DFT results

Compound; Space group; System; Method; Remark; Result
mono-H-terminated Ge(111), one H per top-layer Ge; -; etch step (*Ge)3GeCl + H2O(g) → (*Ge)2GeCl(OH) + *GeH (H2O breaking the Ge-Ge back bond), 1.25 nm² surface cell; transition-state theory on HSE06-D3(BJ)//r²SCAN+rVV10; r2SCAN+rVV10 missed its lab check on barriers; "lg(r/s⁻¹) per free surface site at 25 °C, starting from the gas at a pressure of 1 Torr -32.6; lg(r/s⁻¹) per free surface site at 250 °C, starting from the gas at a pressure of 1 Torr -17.7; lg(r/s⁻¹) per free surface site at 600 °C, starting from the gas at a pressure of 1 Torr -9.6; log10 of the rate constant (s⁻¹) from the adsorbed state at 25 °C -26.8; log10 of the rate constant (s⁻¹) from the adsorbed state at 250 °C -10.8"
tetragonal SrTiO3; I4/mcm; Ru on Ti's site, net spin 2 μB at charge 0 and 1 μB at charge -1; HISS; "the carrier changes its orbital on the way; depends on the cell's size; may include a distortion of the host itself; such barriers missed their lab check, and real ones can be far lower"; "activation barrier for capture of an electron at charge 0, Marcus model 0.04 eV; activation barrier for capture of a hole at charge -1, Marcus model 0.83 eV"
bare (111)-oriented copper surface; -; "O atom (bonded to H and C; donating an H bond to O) of intact adsorbed 2,2,6,6-tetramethyl-3,5-heptanedione (enol), adsorbed at an areal density of 0.67/nm²"; PBEsol ΔSCF on r²SCAN+rVV10 geometries; not checked against measurements; core-level O 1s binding-energy shift (relative to O bonded to H and C in gaseous Hthd, after adding the adsorbate-free surface's work function) -0.60 eV
near-interface C dangling bond (three C–Si back bonds) in polar-face 4H-SiC/SiO2 after S addition; -; 1.0 Å from the SiO2/4H-SiC(000-1) C-face interface (interface 2), on the 4H-SiC side; HISS; "one site in one model; a lower structure may be missing; the same calculation in HSE06 missed its lab check"; "+1/0 CTL referenced to the 4H-SiC VBM 0.75 eV; 0/-1 CTL referenced to the 4H-SiC VBM 2.01 eV"
interstitial H near the interface of Al2O3 on cation-terminated In0.5Ga0.5As(001); -; 0.1 Å into the amorphous Al2O3 from interface 1, the upper cation-terminated (001) face of In0.5Ga0.5As against Al2O3, bonded to 1 O at charge +1, bonded to 1 O at charge -1; HSE06; "one site in one model; its depth differs with its charge"; "total spin magnetic moment (q = +1) 0.00 Bohr magnetons; distance from the H atom to its nearest bonded neighbor, O, in the +1 charge state 0.994 Å; IAO charge of the H atom, charge state +1 0.37 e"
additional aluminum atom in the amorphous HfAl2O5 matrix; -; total charge +3, sample mean over the set of cells; DD-PBE0 on r²SCAN geometries; "not checked against measurements; a learned potential made the glass; a saddle is unconfirmed; may be too low, as a lower state was found; a lower path may be missing; the glass settles at the lowest site, which raises the barrier"; overall barrier to travel 10 Å from the most stable position 3.75 eV
Ru at the Σ3 (112)[1-10] twin (coherent, symmetric tilt) in bcc W; -; replacing W, 2.71 solute atoms per nm²; PBEsol + SOC + Landauer transport; "the same calculation in r2SCAN missed its lab check on pure metals' clean boundaries; the functionals differ widely on the added resistance; may not be converged"; "impurity-induced excess boundary resistance (resistance × area) 0.040 fΩ m²; Sharvin-corrected specific resistance 1.23 fΩ m²; mean electron reflectivity 49.0 %; area-normalised Landauer conductance, G/A 0.3981 ×10¹⁵ S/m²"
Cl loss from adsorbed SiH3Cl to give SiH3* and Cl* on the Co/Si termination of CoSi(100) after preadsorption of 3.4 CH2CHCH2/nm²; -; surface cell area 1.17 nm²; harmonic transition-state theory on r²SCAN+rVV10//rev-vdW-DF2; "the same calculation in rev-vdW-DF2 missed its lab check on clean surfaces' barriers; the layer rearranges into a higher form than its reference, and a lower one may exist; the slab's lower magnetic state isn't used"; "log10 of the reverse rate constant in s⁻¹ at 300 °C, per site at unit coverages 2.5; log10 of the reactive sticking probability at 300 °C, assuming no blocking by the layer -1.2"
otherwise clean AlAs(110) surface; -; "reaction AsH3(g) + CH3* → AsH2* + CH4(g) (exchange with a surface group; the molecule's H atom bonds to the surface group's C atom, and the rest of the molecule stays on the surface) at a surface Al atom, H adsorbed on a neighbouring As atom, 1.36 nm² slab cell"; ωB97M-V//r²SCAN+rVV10; not checked against measurements; "overall reaction energy, from separated reactants to separated products -0.73 eV; E_rxn with the gaseous product still adsorbed, relative to the separated reactants -1.05 eV"
SiH3Cl adsorbed on Si-terminated IrSi(011) (axes b < a < c) precovered with 2.5 CH2CHCH2 per nm²; -; surface cell area 1.57 nm²; rev-vdW-DF2; "this method missed its lab check on clean surfaces; an adsorbed state may be short-lived"; change in E_ads with respect to the pristine surface (positive = less strongly bound) 0.08 eV
amorphous In-Ga oxide (In:Ga = 1:2); -; "Ga atom (with a share of the trapped electrons; neighbours O at 1.88, 1.88 and 1.93 Å; nearest metal Ga at 2.78 Å; 1.5 Å from the defect) at an O vacancy (charge 0; the missing O was bonded to 2 In and 2 Ga; nearest metals Ga at 1.5 Å, In at 1.8 Å, In at 2.2 Å, Ga at 2.5 Å and Ga at 3.7 Å)"; r²SCAN; "not checked against measurements; a learned potential made the glass; with the core hole its sign may differ"; "Ga 1s binding energy shift in the initial-state approximation, relative to the Ga mean in the pristine film 0.40 eV; Ga 1s binding energy shift in the initial-state approximation, relative to the same atom without the defect 0.14 eV"
otherwise H-terminated Ge(001)-(2×1); -; "reaction Si2H6(g) → SiH3* + SiH3* (dissociative adsorption; SiH3 goes to the Ge atom and SiH3 to the Sn atom) at neighbouring atoms of two dimers in one row (bare Ge and bare Sn), 2.56 nm² surface cell"; HSE06-D3(BJ)//r²SCAN+rVV10 with a ωB97M-V cluster correction; not checked against measurements; "E_ads of the unreacted molecule (negative = bound) -0.59 eV; overall reaction energy, from the separated reactants to the product -2.23 eV"